Simulation summary

[r2SCAN+rVV10] restructured clean m-ZrO2(001) after substituting 2 Cl for each of 5.6 O atoms per nm², 1.07 nm² surface cell (remark: a rebuilt layer, which a real surface needn't reach): change in vacuum level on surface modification, aligned to the potential in the slab interior = 0.84 eV
[rev-vdW-DF2//r2SCAN+rVV10] I-adsorbed Ge(100) (θ = 7.8 I/nm², clean starting surface: p(2×2), buckled dimers), 1.28 nm² surface cell (remark: a rebuilt layer, which a real surface needn't reach; r2SCAN+rVV10 missed its lab check on level shifts): change in vacuum level on surface modification, aligned to the potential in the slab interior = 0.91 eV
[HSE06//r2SCAN+rVV10] GaN(0001), with NH2 on three in four of the top Ga atoms and NH3 on the rest, after adsorbing 1.9 HCl per nm², 1.05 nm² cell (remark: a rebuilt layer, which a real surface needn't reach; the polar slab has an unscreened field): change in vacuum level on surface modification, aligned to the potential in the slab interior = 0.79 eV
[HSE06//r2SCAN+rVV10] fluorinated anatase TiO2(101), with 5.2 terminal F and 5.2 bridging F per nm², after adsorbing 6.9 HF per nm², 1.16 nm² surface cell (remark: a rebuilt layer, which a real surface needn't reach): change in vacuum level on surface modification, aligned to the potential in the slab interior = -0.33 eV
[r2SCAN+rVV10] initially bare rutile SnO2(110), after replacing 3.1 O per nm² by 2 F each, 1.29 nm² cell (remark: sensitive to the slab's thickness): change in vacuum level on surface modification, aligned to the potential in the slab interior = 1.12 eV
[HSE06//r2SCAN+rVV10] (11-20) face of 4H-SiC, initially bare, after uptake of 3.7 F per square nanometre, 1.07 nm² surface cell (remark: r2SCAN+rVV10 missed its lab check on level shifts): change in vacuum level on surface modification, aligned to the potential in the slab interior = 0.55 eV
[r2SCAN+rVV10] initially clean hexagonal La2O3(0001) slab in which 1.7 O nm⁻² have each been replaced by 2 Br, 1.20 nm² surface cell: change in vacuum level on surface modification, aligned to the potential in the slab interior = 1.40 eV
[rev-vdW-DF2//r2SCAN+rVV10] diamond(100)-(2×1), with one H on each dimer atom, after replacing 4.0 H per nm² by Cl, 1.01 nm² surface cell (remark: r2SCAN+rVV10 missed its lab check on level shifts): change in vacuum level on surface modification, aligned to the potential in the slab interior = 1.35 eV